First-principles data

With DD-PBE0 on HSE06 geometries, we obtain for Ti(Hf)–Zr(Hf) in monoclinic HfO₂ (spin-1/2 center with charge -1 and roughly C1 symmetry) a spin population summed over all Hf atoms of 0.02 electrons, a spin population summed over all O atoms of 0.08 electrons, a spin population summed over all Ti atoms of 0.90 electrons and a spin population summed over all Zr atoms of 0.00 electrons.